We ran r2SCAN on TiCr2 on GaAs(110) and found that its interfacial energy γ is 0.55 J/m2.
We ran r2SCAN on Nb5Si3 on Si(001), with segregated P and found that its interfacial energy γ is 1.35 J/m2.
We ran r2SCAN on Na on 4H-SiC(000-1) and found that its interfacial energy γ is 1.91 J/m2.
When the TaSi₂/AlN(0001) interface is calculated with r2SCAN, the interfacial energy γ is 2.50 J/m2.
We ran r2SCAN on the V₂C/ZnTe(110) interface and found that its interfacial energy γ is 1.51 J/m2.
When the YCu₂/4H-SiC(000-1) interface is calculated with r2SCAN, the interfacial energy γ is 1.11 J/m2.
When TiSe on 4H-SiC(0001) is calculated with r2SCAN, the interfacial energy γ is 1.87 J/m2.
We ran r2SCAN on the YSi/InAs(100) interface and found that its interfacial energy γ is -0.50 J/m2.
We ran r2SCAN on the Ba/GaN(0001) interface and found that its interfacial energy γ is 1.23 J/m2.
When the Y₃Si₅/Si(110) interface, with segregated Ge is calculated with r2SCAN, the interfacial energy γ is 0.93 J/m2.
We ran r2SCAN on the LaSi₂/ZnS(001) interface and found that its interfacial energy γ is -0.74 J/m2.
When the Ti₅Si₃/AlGaSb₂(110) interface is calculated with r2SCAN, the interfacial energy γ is 1.13 J/m2.
We ran r2SCAN on the Cr₃Ge/SiGe(100) interface and found that its interfacial energy γ is 1.38 J/m2.
We ran r2SCAN on the Gd/InAlP₂(001) interface and found that its interfacial energy γ is -2.85 J/m2.
We ran r2SCAN on the YIn/Ge(110) interface and found that its interfacial energy γ is -0.77 J/m2.
We ran r2SCAN on the PdZn/GaN(0001) interface and found that its interfacial energy γ is 1.39 J/m2.
When the YAu/AlN(0001) interface is calculated with r2SCAN, the interfacial energy γ is 1.09 J/m2.
We ran r2SCAN on the ScRh/F-terminated diamond(100) interface and found that its interfacial energy γ is -2.39 J/m2.
We ran r2SCAN on Ag3Sn on Ge(001) and found that its interfacial energy γ is 0.71 J/m2.
We ran r2SCAN on the Nb₃Pb/InGaP₂(001) interface and found that its interfacial energy γ is -0.12 J/m2.
We ran r2SCAN on ScSi on Si(001), with segregated Au and found that its interfacial energy γ is 0.85 J/m2.
When the LaNi₃/Si(111) interface is calculated with r2SCAN, the interfacial energy γ is -0.99 J/m2.
When the ZrNi₃/4H-SiC(000-1) interface is calculated with r2SCAN, the interfacial energy γ is 0.94 J/m2.
We ran r2SCAN on the TiB/β-Ga₂O₃(010) interface and found that its interfacial energy γ is -0.65 J/m2.